DFT results

* BaFeO4 (001) (space group Pnma): r2SCAN meta-GGA surface energy 0.36 J/m²
* La3CAs (space group Pnma), (001) surface: r2SCAN meta-GGA surface energy 0.76 J/m²
* NaAlSe2 (110) (space group Pna2_1): r2SCAN meta-GGA surface energy 0.46 J/m²
* D019 MgCd3 (10-11): r²SCAN+rVV10 surface energy 0.85 J/m²
* Be4ScTe6 (space group P-3m1), (0001) surface: r2SCAN meta-GGA surface energy 0.25 J/m²
* SrBiSbO6 (0001) (space group P312): r2SCAN meta-GGA (remark: perhaps lowered by a distortion) surface energy 1.62 J/m²
* YRh2 (10-13) (space group P6_3/mmc): r2SCAN meta-GGA surface energy 1.90 J/m²
* ScHf (20-21) (space group P-6m2): r2SCAN meta-GGA surface energy 1.67 J/m²
* Ge3Si (11-21) (space group P3m1): r²SCAN+rVV10 (remark: may be polar) surface energy 1.41 J/m²
* Hf2Mo3N6 (11-23) (space group P6_3/mcm): r2SCAN meta-GGA surface energy 1.51 J/m²
* Pd2ZnSi (110) (space group Fm-3m): r2SCAN meta-GGA surface energy 0.97 J/m²
* monoclinic double perovskite Sr2ScNbO6 (11-2): r2SCAN meta-GGA surface energy 1.35 J/m²
* Bi2O2(SO3) (space group P1), (101) facet: r2SCAN meta-GGA (remark: may be polar) surface energy 0.57 J/m²
* K2NH2 (space group C2), (11-1) surface: r²SCAN+rVV10 (remark: perhaps lowered by a distortion) surface energy 0.18 J/m²
* CuBe2AlO4 (space group P-3m1), (01-13) surface: r2SCAN meta-GGA surface energy 1.66 J/m²
* Pt4ZnGa4Si3 (111) (space group P-42m): r2SCAN meta-GGA surface energy 1.00 J/m²
* CaScHf2N4 (0001) (space group R-3m): r2SCAN meta-GGA surface energy 1.79 J/m²
* Zn3Al5Re4O11N5 (11-20) (space group R3m): r2SCAN meta-GGA surface energy 2.26 J/m²
* Ag3Sn5P6 (100) (space group I-43m): r2SCAN meta-GGA (remark: may be polar) surface energy 0.72 J/m²
* TlAgCd2Se4 (101) (space group I-4): r2SCAN meta-GGA surface energy 0.41 J/m²
* CuAlSn2As4 (112) (space group I-42m): r2SCAN meta-GGA surface energy 0.78 J/m²
* Zr4Fe3RuGe4 (space group P-42m), (102) surface: r2SCAN meta-GGA surface energy 2.01 J/m²
* Gd2YO3ClF2 (001) (space group P4/nmm): r²SCAN+rVV10 surface energy 0.31 J/m²
* Mg27Cd8SnTe36 (112) (space group P-4m2): r2SCAN meta-GGA surface energy 0.48 J/m²
* Tl2WO4 (111) (space group C222_1): r²SCAN+rVV10 surface energy 0.36 J/m²
* CsSnSe2S (1-11) (space group P-1): r²SCAN+rVV10 surface energy 0.29 J/m²
* kesterite Ag2ZnSiS4 (101): r²SCAN+rVV10 surface energy 0.58 J/m²
* Mg2HgZnSe4 (001) (space group I-42m): r²SCAN+rVV10 surface energy 0.67 J/m²
* MnB (space group Cmcm), (130) surface: r2SCAN meta-GGA surface energy 3.01 J/m²
* Hg5Ga2Se8 (space group P-4), (001) surface: r2SCAN meta-GGA (remark: may be polar) surface energy 0.48 J/m²
* Ni(BF4)F (010) (space group P-1): r²SCAN+U+rVV10 surface energy 0.39 J/m²
* Sb(BF4)F4 (120) (space group Cmcm): r²SCAN+rVV10 surface energy 0.13 J/m²